reaction cyclo[C(C(C)2)CHCHC(CH2)CHCH]* → cyclo[C(CC)CHCHC(CH2)CHCH]* + C* on Ru(0001) | harmonic transition-state theory on optB88-vdW//rev-vdW-DF2 (remark: the same calculation in rev-vdW-DF2 missed its lab check on barriers) | log10 k_f(200 °C) in s⁻¹: 3.0 | log10 k_f(300 °C) in s⁻¹: 4.8 | log10 k_f(400 °C) in s⁻¹: 6.1 | log10(k_rev/s⁻¹) at 300 °C, per site at unit coverages: 3.7